Calculated properties

Q: What does r2SCAN meta-GGA give for orthorhombic Sr₂Ag₂Al (Fdd2, No. 43)?
A: The nearest-neighbour Ag–Al distance is 2.70 angstrom and the nearest-neighbour Sr–Ag distance is 3.28 angstrom.

Q: What does r2SCAN meta-GGA give for orthorhombic HoIrGe (Pnma, No. 62)?
A: The abs. cross section per particle volume (small sphere in water, 400–700 nm) is 12 μm²/μm³ and the abs. cross section per particle volume (small sphere in water, 700–1350 nm) is 5.4 μm²/μm³.

Task: estimate the r2SCAN meta-GGA result for hexagonal lanthanum aluminum germanide (P6̄m2, No. 187).
Answer: La 5d PDOS at E_F (states/eV/La atom) 0.22, La 4f PDOS at E_F (states/eV/La atom) 0.077, Al 3p PDOS at E_F (states/eV/Al atom) 0.10, Ge 4s PDOS at E_F (states/eV/Ge atom) 0.050 and Ge 4p PDOS at E_F (states/eV/Ge atom) 0.070

Task: estimate the r2SCAN meta-GGA result for trigonal BaSrPd₂Ga₂ (P3̄m1, No. 164).
Answer: Ga-site V_zz 10.7 ×10²¹ V/m², asymmetry parameter η of the Ga EFG tensor 0.00, abs(C_Q) for Ga 44.2 MHz and highest nuclear quadrupole resonance frequency of gallium 22.1 MHz

Q: What does r2SCAN+rVV10 give for triclinic C₁₁H₈N₃NiS₄ (P1̄, No. 2)?
A: The net magnetic moment μ is 0.04 Bohr magnetons per atom.

Task: estimate the r2SCAN+rVV10 result for La4SiSbN (Cmcm).
Answer: average volume of lanthanum atoms by Bader partitioning 24.9 Å3, average volume of silicon atoms by Bader partitioning 40.6 Å3, average volume of antimony atoms by Bader partitioning 44.3 Å3 and average volume of nitrogen atoms by Bader partitioning 14.7 Å3

Q: What does r2SCAN+rVV10 give for RbCdSnBr5 (C2/c)?
A: The calculated bandgap energy is 2.39 eV.

Task: estimate the HSE06 hybrid DFT result for orthorhombic CdC₁₀N₂H₈I₂ (Cmmm, No. 65).
Answer: calculated bandgap energy 2.54 eV

Task: estimate the r2SCAN meta-GGA result for 8-manganese tetraphosphide.
Answer: d_NN(P–P) 2.18 angstrom and nearest-neighbour Mn–P distance 2.20 angstrom

Task: estimate the HSE06 hybrid DFT result for monoclinic FeGeF₄ (C2/c, No. 15).
Answer: calculated smallest valence-to-conduction band separation at the same k-point 3.62 eV

Task: estimate the r2SCAN meta-GGA result for tetragonal NpMn₂Si₂ (I4/mmm, No. 139).
Answer: shear modulus of elasticity 77.0 GPa, E-modulus 178 GPa, Poisson's ratio ν 0.16, density 7.89 g cm⁻³, incompressibility K 86.2 GPa and A^U 0.22

Q: What does r2SCAN meta-GGA give for AgAlSi3O8 (P-1)?
A: The elastic stiffness C45 is 10.1 GPa, the elastic stiffness C46 is -7.8 GPa and the elastic stiffness C56 is -2.8 GPa.

Q: What does r2SCAN+rVV10 shifted to the HSE06 gap give for orthorhombic Cs₂CuMoS₄ (Fddd, No. 70)?
A: The long-wavelength refractive index is 2.29, the ion-clamped dielectric constant is 5.23, the n(589 nm) is 2.30, the long-wavelength Δn is 0.179, the birefringence at a wavelength of 589 nm is 1.078 and the absorption threshold for vertical transitions at α = 1 μm⁻¹ is 1.25 eV.

Q: What does r2SCAN meta-GGA give for orthorhombic TiTa₆Nb₅ (Immm, No. 71)?
A: The unscreened Drude plasma energy is 5.46 eV, the lowest of the three principal unscreened plasma energies is 5.16 eV, the lowest plasmon energy ħω_pl is 13.82 eV, the negative of the ratio of the real to the imaginary part of the permittivity at 633 nm is 0.40, the absorptance averaged over the solar spectrum in the opaque limit is 31 % and the visible light transmittance of a 10 nm film is 34 %.

Task: estimate the r2SCAN+U result for manganotapiolite (manganese tantalate).
Answer: ∂E_g/∂p -29.0 meV/GPa, calculated volume deformation potential of the band gap a_V 5.67 eV, calculated V(∂E_g^dir/∂V) 5.67 eV, normalized volume derivative of the magnetic moment, (V/M)(dM/dV) 0.12 and incompressibility K 195 GPa

Task: estimate the r2SCAN meta-GGA result for hexagonal CoRu₃ (P6̄m2, No. 187).
Answer: saturation magnetization 0.37 T and spin polarization at the Fermi level -15 %

Q: What does r2SCAN+rVV10 give for trigonal LiBaScCl₆ (P3̄1c, No. 163)?
A: The Li-site V_zz is -0.007 ×10²¹ V/m², the asymmetry parameter η of the Li EFG tensor is 0.00, the abs(C_Q) for Li is 0.0067 MHz, the highest nuclear quadrupole resonance frequency of lithium is 0.0033 MHz, the Ba-site V_zz is -2.73 ×10²¹ V/m² and the asymmetry parameter η of the Ba EFG tensor is 0.00.

Task: estimate the r2SCAN meta-GGA result for K2CaThF8 (I-4m2).
Answer: E(VB) − E(VB−1) 0.02 eV

Q: What does r2SCAN+rVV10 give for trigonal Cs₃PbCd₂Cl₉ (P3̄m1, No. 164)?
A: The effective mass of electrons is 0.33 m0.

Q: What does r2SCAN+rVV10 give for orthorhombic KNaTiS₃ (Cmcm, No. 63)?
A: The number of 3p electrons per potassium atom in filled states is 6.0, the K 3p-band center vs. VBM (occupied states) is -13.36 eV, the number of 3d electrons per titanium atom in filled states is 2.6, the number of 3p electrons per sulfur atom in filled states is 4.9 and the S 3p-band center vs. VBM (occupied states) is -1.80 eV.

Q: What does r2SCAN meta-GGA give for rhombohedral TlAgO₂ (R3̄m, No. 166)?
A: The bulk elastic modulus is 105 GPa.

Task: estimate the r2SCAN meta-GGA result for Ni5SnAs (P4/mmm).
Answer: ε′(633 nm) -6.6 and imaginary part of the dielectric constant at a wavelength of 633 nm 18

Task: estimate the r2SCAN meta-GGA result for Ca3Ga3Al (C2/m).
Answer: imaginary part of the interband dielectric function at 0.5 eV 42, imaginary part of the interband dielectric function at 0.75 eV 30, imaginary part of the interband dielectric function at 1 eV 19, imaginary part of the interband dielectric function at 1.25 eV 24, imaginary part of the interband dielectric function at 1.5 eV 27 and imaginary part of the interband dielectric function at 2 eV 18

Q: What does r2SCAN+rVV10 give for tetragonal SrCdIn₂Cl₆ (P4mm, No. 99)?
A: The energy above the ground-state hull is 99 meV per atom, the cohesive energy per atom is 3.26 eV atom⁻¹ and the density is 3.41 g cm⁻³.